First-principles data

| crystal | space group | theory | result |
|---|---|---|---|
| Hf$_2$Ir$_3$In$_2$ | R-3m | r2SCAN meta-GGA | interband ε2 (0.5 eV) 23; interband ε2 (0.75 eV) 22; interband ε2 (1 eV) 24; interband ε2 (1.25 eV) 22; interband ε2 (1.5 eV) 19; interband ε2 (2 eV) 16 |
| SrIrSb | Pnma | r2SCAN meta-GGA | quadrupole coupling size (Sb) 103 MHz; highest NQR line (Sb) 30.6 MHz |
| K$_5$AuO$_2$Br$_2$ | Pbam | HSE06 hybrid DFT | calculated band gap 3.43 eV |
| Ta$_4$Ge$_2$C | Pbam | r2SCAN meta-GGA | mean Bader basin volume (Ta) 14.9 Å³; mean Bader basin volume (Ge) 19.2 Å³; mean Bader basin volume (C) 11.3 Å³ |